Calculated properties

## In3BiSb2Te9 [P1, no. 1], neutral V(Te) (site 3 of 9), 30-atom cell, from the pure elements
MACE-MPA-0 (machine-learned potential) results
remark: doubtful: it includes the strain energy of another functional's geometry
formation energy: 0.83 eV

## ordered Si0.5Ge0.25Sn0.25 [Ama2, no. 40], neutral V(Si) (next to 1 Ge and 3 Si), 32-atom cell, from the pure elements
PET-OMat-S (machine-learned potential) results
remark: doubtful: a label or description may not fit the structure that was computed
formation energy: -0.25 eV

## HgCa2Br6 [C2/m, no. 12], neutral V(Br) (next to 1 Ca and 2 Hg), 27-atom cell, from the pure elements
vdW-DF3-opt2 results
formation energy: 2.44 eV

## Ga3AlTeSe3 [P3m1], neutral Al vacancy (next to 1 Ga and 3 Te), 64-atom cell, from the pure elements
HSE06+D3(BJ) results
remark: doubtful: it includes the strain energy of another functional's geometry
formation energy: 2.60 eV

## SnGe4Si7 [P3m1, no. 156], neutral Sn(i), 36-atom cell, from the pure elements
PET-OMat-S (machine-learned potential) results
formation energy: 2.69 eV

## CuAg4 [I4/mmm, no. 139], neutral V(Ag) (next to 8 Ag and 4 Cu), 25-atom cell, Cu-rich
r2SCAN meta-GGA results
formation energy: 1.08 eV

## CdCaPH [P63mc, no. 186], neutral V(P), 32-atom cell, from the pure elements
r2SCAN meta-GGA results
remark: doubtful
formation energy: 2.85 eV

## InGa3Al3N7 [R3m], neutral Al vacancy (site 1 of 3), 42-atom cell, from the pure elements
SOGGA results
remark: doubtful: it includes the strain energy of another functional's geometry
formation energy: 8.93 eV

## SnInPd4Mn2 [R-3m, no. 166], neutral Sn(Pd) (next to 1 In, 4 Mn and 3 Sn), 32-atom cell, from the pure elements
SCAN+rVV10 results
remark: doubtful: it includes the strain energy of another functional's geometry
formation energy: 2.49 eV

## MgTe [Imm2, no. 44], neutral O(i), under +0.5% of biaxial strain in the (110) plane, 32-atom cell, Mg-rich
DFT (PBEsol) results
remark: doubtful
formation energy: -0.84 eV

## Al5PdRh4 [P4/mmm, no. 123], neutral V(Rh) (site 1 of 2), 40-atom cell, from the pure elements
r²SCAN-L results
remark: doubtful: it includes the strain energy of another functional's geometry
formation energy: 2.06 eV

## HgZn5S3Se3 [Pmm2], neutral Se vacancy (site 2 of 3), 24-atom cell, from the pure elements
DFT (PBEsol) results
formation energy: 3.14 eV

## KRb2TeH [P4/mmm, no. 123], neutral K(i), 40-atom cell, from the pure elements
MS2 results
remark: doubtful: it includes the strain energy of another functional's geometry
formation energy: 2.78 eV

## AgCs2As [Cmcm, no. 63], neutral V(As), 32-atom cell, from the pure elements
r2SCAN meta-GGA results
remark: doubtful
formation energy: 3.25 eV

## Al3Ga3InSb7 [Imm2, no. 44], neutral Al(Ga) (site 2 of 3), 28-atom cell, from the pure elements
DFT (PBEsol) results
formation energy: 0.00 eV

## RhNb4Ti4 [I4/mmm, no. 139], neutral Nb(Ti), 27-atom cell, from the pure elements
rSCAN results
remark: doubtful: it includes the strain energy of another functional's geometry
formation energy: 0.03 eV

## In3AgSb2Te2 [P-4m2, no. 115], neutral V(Sb), 32-atom cell, from the pure elements
HSE06 hybrid DFT results
remark: doubtful: it includes the strain energy of another functional's geometry
formation energy: 3.00 eV

## Ni2PtLa [C2/m, no. 12], neutral V(Ni), 36-atom cell, from the pure elements
MACE-MPA-0 (machine-learned potential) results
formation energy: 1.17 eV

## Pd3Ir [I4/mmm, no. 139], neutral V(Ir), 32-atom cell, Ir-rich
HSE06 hybrid DFT results
remark: doubtful: it includes the strain energy of another functional's geometry
formation energy: 0.30 eV

## InAg2Sr5 [Fmmm, no. 69], neutral V(Sr) (4-fold site), 32-atom cell, from the pure elements
DFT (PBEsol) results
formation energy: 0.88 eV

## PtFeNb14 [P4/mmm, no. 123], neutral V(Nb) (site 2 of 5), 32-atom cell, from the pure elements
r²SCAN+rVV10 results
remark: doubtful: the cells may be in different spin or electronic states, so their differences needn't come from the stated change
formation energy: 2.20 eV

## Ir3Ru3W2 [Pm, no. 6], neutral W(Ir) (site 1 of 3), 32-atom cell, from the pure elements
DFT (PBEsol) results
formation energy: 1.41 eV

## double perovskite ReCoBa2O6, neutral Co(Re), 40-atom cell, from the pure elements
WC results
remark: not the ground state; doubtful: it includes the strain energy of another functional's geometry
formation energy: 3.43 eV

## Ga5Zn3Sr2 [P-4m2, no. 115], neutral V(Zn) (5-fold site), 30-atom cell, from the pure elements
DFT (PBEsol) results
formation energy: 1.19 eV